Calculated properties

amorphous niobium-oxygen (28.6 at.% Nb and 71.4 at.% O), F-for-O substitution (F_O), average over sites, Fermi level at the valence band maximum, referenced to the F₂ and O₂ molecules | HSE (remark: this method failed its lab check; a learned potential made the glass) | E_f (q = +1) -3.99 eV | E_f (q = 0) -0.06 eV
amorphous InGaZnO4, C on Ga's site, mean over sites, Fermi level at the valence band's top, against graphite and α-Ga | r²SCAN (remark: the same calculation in HSE06 failed its lab check; a learned potential made the glass) | E_f (q = +1) 0.91 eV | E_f (q = -1) 5.76 eV